Computed values

F₅OV₂ (C2, no. 5) (-3.6% biaxial strain parallel to (001)) was studied in SevenNet-l3i5 (machine-learned potential), where its ΔE vs. the undeformed cell equals 3.181 meV atom⁻¹ and its average in-plane stress (tensile positive) equals -1.087 GPa. As₄Te₃ (R3̄m, no. 166) (ε_[0001] = -1.5%, uniaxial) was studied in rev-vdW-DF2, where its ΔE vs. the undeformed cell equals 0.765 meV atom⁻¹ and its uniaxial stress σ (positive in tension) equals -0.592 GPa.